Computed values

compound	functional	remark	segregation energy from its most stable site in bulk Cu (negative if bound) [eV]
Au grain-boundary diffusion in fcc Cu along the Σ5 (310)[001] symmetric tilt boundary	r2SCAN meta-GGA	this method missed its lab check	-0.68